tetragonal-phase Hf0.5Zr0.5O2 (P42/nmc) with substitutional nitrogen on 6.25% of the anion sublattice and 3.12% of oxygen sites left empty as compensating vacancies, unstressed, disorder represented by a single Hf16Zr16O58N4 quasirandom cell | r2SCAN (remark: not checked against measurements; the tetragonal cell is distorted, and is tetragonal only on average; the cell is held, and may deform if free) | average high-frequency dielectric constant ε_∞: 5.10
P42/nmc-phase ZrO2 with 1.56% O-site vacancies left uncompensated, no external stress, supercell composition Zr32O63 | r2SCAN (remark: not checked against measurements) | average high-frequency dielectric constant ε_∞: 5.27
tetragonal (P42/nmc) HfO2 with Ba on 3.12% of the cation sites and compensating vacancies on 1.56% of the O sites, clamped to the polar phase's (111) plane at 0% biaxial strain, in its own lowest orientation, one quasi-random Hf31BaO63 cell | PBEsol (remark: not checked against measurements; the tetragonal cell is distorted, and is tetragonal only on average) | average high-frequency dielectric constant ε_∞: 5.16
monoclinic (P21/c) Hf0.5Zr0.5O2 with Al on 3.12% of the cation sites, Sc on 3.12% of the cation sites and compensating vacancies on 1.56% of the O sites, stress-free, one quasi-random Hf15Zr15AlScO63 cell | r2SCAN+rVV10 (remark: not checked against measurements) | average high-frequency dielectric constant ε_∞: 4.67
tetragonal (P42/nmc) ZrO2 with La on 6.25% of the cation sites and Nb on 6.25% of the cation sites, clamped to the polar phase's (001) plane at 0% biaxial strain, in its own lowest orientation, one quasi-random Zr28La2Nb2O64 cell | r2SCAN+rVV10 (remark: not checked against measurements) | average high-frequency dielectric constant ε_∞: 5.10
monoclinic (P21/c) ZrO2 with Ce on 12.5% of the cation sites, with the dopants filling adjacent cation planes in turn, normal to the polar phase's b axis, stress-free, Zr28Ce4O64 cell | r2SCAN+rVV10 (remark: not checked against measurements) | average high-frequency dielectric constant ε_∞: 5.14
La,Ga-codoped polar orthorhombic (Pca2_1) Hf0.5Zr0.5O2 with La on 6.25% and Ga on 6.25% of the cation sites and compensating vacancies on 3.12% of the O sites, unstressed, disorder represented by a single Hf14Zr14La2Ga2O62 quasirandom cell | r2SCAN (remark: not checked against measurements) | average high-frequency dielectric constant ε_∞: 4.79
Ga,Sc-codoped polar orthorhombic (Pca2_1) ZrO2 with Ga on 3.12% and Sc on 3.12% of the cation sites and compensating vacancies on 1.56% of the O sites, unstressed, disorder represented by a single Zr30GaScO63 quasirandom cell | PBEsol (remark: not checked against measurements) | average high-frequency dielectric constant ε_∞: 5.46
t-phase Hf0.5Zr0.5O2 (P42/nmc) with 6.25% Sr (cation-site basis) and 3.12% compensating O vacancies (O-site basis), unstressed, disorder represented by a single Hf15Zr15Sr2O62 quasirandom cell | PBEsol (remark: not checked against measurements; the tetragonal cell is distorted, and is tetragonal only on average) | average high-frequency dielectric constant ε_∞: 5.21
(Al,Gd):ZrO2, tetragonal P42/nmc, 6.25% Al plus 6.25% Gd cation-site substitution with compensating vacancies on 3.12% of O sites, unstressed, disorder represented by a single Zr28Al2Gd2O62 quasirandom cell | LDA (remark: not checked against measurements) | average high-frequency dielectric constant ε_∞: 5.37
tetragonal (P42/nmc) Hf0.5Zr0.5O2 doped with Sn on 6.25% of the cation sites, plus uncompensated vacancies on 1.56% of the O sites, unstressed, disorder represented by a single Hf15Zr15Sn2O63 quasirandom cell | HSE06 (remark: not checked against measurements; the tetragonal cell is distorted, and is tetragonal only on average) | average high-frequency dielectric constant ε_∞: 4.63
Ce-doped t-HfO2 (P42/nmc, 25% Ce on cation sites), unstressed, disorder represented by a single Hf24Ce8O64 quasirandom cell | LDA (remark: not checked against measurements; the cell is held, and may deform if free) | average high-frequency dielectric constant ε_∞: 5.94
monoclinic (P21/c) ZrO2 with Al on 6.25% and Y on 6.25% of cation sites and compensating vacancies on 3.12% of O sites, unstressed, disorder represented by a single Zr28Al2Y2O62 quasirandom cell | LDA (remark: not checked against measurements) | average high-frequency dielectric constant ε_∞: 5.06
tetragonal (P42/nmc) ZrO2 with Lu on 6.25% of the cation sites and compensating vacancies on 1.56% of the O sites, clamped to the polar phase's (111) plane at 0% biaxial strain, in its own lowest orientation, one quasi-random Zr30Lu2O63 cell | PBEsol (remark: not checked against measurements) | average high-frequency dielectric constant ε_∞: 5.50
m-HfO2 (P21/c) with 12.5 cat.% Ce clustered on adjacent cation sites, no external stress, supercell composition Hf28Ce4O64 | r2SCAN+rVV10 (remark: not checked against measurements) | average high-frequency dielectric constant ε_∞: 4.84
polar orthorhombic (Pca21) ZrO2 with Ba on 6.25% of the cation sites and W on 6.25% of the cation sites, unstressed, disorder represented by a single Zr28Ba2W2O64 quasirandom cell | r2SCAN (remark: not checked against measurements; the polar phase is strongly distorted) | average high-frequency dielectric constant ε_∞: 5.03